DFT results

With DFT-PBEsol, we obtain for Be [P63/mmc] a phonon-induced electrical resistivity in the c direction at 300 K of 4.270 μΩ·cm, a dimensionless electron–phonon coupling λel-ph of 0.164 and an electron mean free path at 300 K of 62.72 nm. As measured, Be (P63/mmc) has a resistivity of 3.67 μΩ cm (single crystal, along c, 273 K, 99.99 wt% pure) and an electron–phonon coupling constant of 0.24 (empirical value).

With DFT-PBEsol, we obtain for hexagonal ZrTaC₂ [P6̄m2] a phonon-induced electrical resistivity in the c direction at 300 K of 30.69 μΩ·cm, a dimensionless electron–phonon coupling λel-ph of 1.169 and an electron mean free path at 300 K of 2.824 nm.

With DFT-PBEsol, we obtain for trigonal Ag₃Sb [P3̄m1] a phonon-induced electrical resistivity in the c direction at 300 K of 11.65 μΩ·cm, a dimensionless electron–phonon coupling λel-ph of 0.583 and an electron mean free path at 300 K of 11.30 nm. When Ag3Sb (phase not stated) is measured, the resistivity is 108 μΩ cm.

With DFT-PBEsol, we obtain for tetragonal HfTaC₂ [P4/mmm] (superlattice with a 1 + 1 repeat) a phonon-induced electrical resistivity in the c direction at 300 K of 12.77 μΩ·cm, a dimensionless electron–phonon coupling λel-ph of 0.552 and an electron mean free path at 300 K of 6.969 nm.

With DFT-PBEsol, we obtain for tetragonal LiAlSi [P4/nmm] a phonon-induced electrical resistivity in the c direction at 300 K of 261.4 μΩ·cm.

With DFT-r2SCAN, we obtain for hexagonal LiAg [P6̄m2] (at the lattice parameters of LiPt) a phonon-induced electrical resistivity in the c direction at 300 K of 7.399 μΩ·cm.

Calculations on HfZrN2 [P-6m2] with DFT-PBEsol (remark: doubtful) yield a phonon-induced electrical resistivity in the c direction at 300 K of 7.737 μΩ·cm and a dimensionless electron–phonon coupling λel-ph of 0.345.